| Compound | System | Method | Remark | Activation energy of non-dissociative desorption at 250 °C (Arrhenius) [eV] | log10 of the rate coefficient for molecular desorption in s⁻¹ at 150 °C | log10 of the rate coefficient for molecular desorption in s⁻¹ at 250 °C | log10 of the rate coefficient for molecular desorption in s⁻¹ at 350 °C |
|---|---|---|---|---|---|---|---|
| a-HfO$_2$ (6.7 OH/nm²) | HfCl4 adsorbed on a full inhibitor layer of FC6H4NH2 (bound by FC6H4NH2 + OH* → C6H5NF* + H2O; 3.3 per nm²), less one molecule per cell,, 1.19 nm² surface unit cell | transition-state theory on HSE06-D3(BJ)//r²SCAN+rVV10 | not checked against measurements; one patch of a glass that a learned potential made; with estimated vibrations | 2.98 | -17.3 | -10.5 | -5.9 |